Simulation summary

| Crystal | System | Functional | Remark | Result |
|---|---|---|---|---|
| otherwise hydrogen-saturated 2×1 silicon (001) surface | gain peak (mostly the antisymmetric B-H stretch of BH2 bonded to two Si) in the infrared difference spectrum (after less before, reacting groups only, field normal to the surface, 20 cm-1 line width) of the step BH3(g) → BH2* + H* (at neighbouring atoms of two dimers in one row (bare Si and bare Si)), computational cell 2.4 nm² in area | r2SCAN+rVV10 | the product may have lower forms | harmonic frequency 2645 cm^-1 |
| the gas-phase reaction CH3CH2N(CH3)CH3 → CH3CH2NCH3 + CH3 | - | ωB97M(2)//PBE0-D3(BJ) | not checked against measurements | Δ_rH(298 K) 329.9 kJ/mol |
| hydroxylated monoclinic ZrO2(-111), with 4.5 bridging OH per nm² | those unreacted O-H bonds that were held in place (1 per cell) around the step O-H* + HfCl4 → O-HfCl3* + HCl, 1.3 nm² cell | finite-field PBEsol | not checked against measurements; the product may have lower forms; each bond is taken as a local mode | summed IR stretch intensity (after the step, E ⊥ surface) 7 km/mol |
| SiHCl2 adsorbed on a silicon-terminated Mo3Si(110) slab precovered with 5.9 iodine atoms per nm² | slab area 1.35 × 10⁻¹⁴ cm² per cell | optB88-vdW//rev-vdW-DF2 | the same calculation in rev-vdW-DF2 missed its lab check on clean surfaces; an adsorbed state may be short-lived | energy of formation from HCl(g), SiH4(g) and H2(g) -0.94 eV; ΔΔE_ads vs. clean surface (positive = weaker binding) 1.90 eV |